{"formula": "the reaction CoH(PF3)4* → Co(PF3)4* + H* on Co/Si-terminated CoSi(100) precovered with 5.1 P per nm²", "case": "1.56 nm² cell", "xc": "rev-vdW-DF2", "stretched Co-H bond length in the TS geometry (bond breaking) [Å]": 2.19, "abs(ν_imag) at the TS, rigid slab [cm^-1]": 527, "net charge on the adsorbate at the saddle point (Bader partitioning) [e]": -0.45, "zero-point energy correction to the forward activation energy [eV]": -0.13}